When substitutional Ge on the Sb site in tetragonal FrMnSb (space group #129) (sublattice concentration 1/8) is calculated with r2SCAN meta-GGA, the total magnetic moment per cell is 1 Bohr magnetons and the largest local magnetic moment (spin contribution) is 4.403 Bohr magnetons.
We ran r2SCAN meta-GGA on substitutional N on the O site (site 5 of 5) in triclinic Cs2Bi2O5 (space group #1) (doped with 10% nitrogen) (remark: doubtful: the cell isn't fully relaxed) and found that its total magnetic moment per cell is 1 Bohr magnetons and its largest local magnetic moment (spin contribution) is 0.465 Bohr magnetons.
When substitutional Co on the Nb site in trigonal Mg3Nb6O11 (space group #164) (sublattice concentration 1/12) is calculated with r2SCAN meta-GGA, the total magnetic moment per cell is 2 Bohr magnetons and the largest local magnetic moment (spin contribution) is 2.058 Bohr magnetons.
We ran HSE12 on substitutional Bi on the Se site (next to 3 Mo) in monoclinic NbMoS3Se (space group #8) (sublattice concentration 1/6) (remark: doubtful) and found that its total magnetic moment per cell is 1 Bohr magnetons.